We ran r2SCAN on a Ga atom (bonded to 4 O; 3.84 Å from the defect) at interstitial H (charge -1; as H on metal; nearest metals Zn at 1.8 Å, Zn at 2.0 Å, Ga at 2.0 Å, Ga at 2.8 Å and Zn at 3.1 Å) in amorphous InGaZnO4 quenched at 3 K/ps (remark: such values missed their lab check; a learned potential made the glass; usually not the lowest form at this charge; the sign means little, as η is near 1) and found that its ⁷¹Ga quadrupolar coupling constant C_Q is -24.0 MHz and its asymmetry parameter of the nuclear quadrupole interaction is 0.91.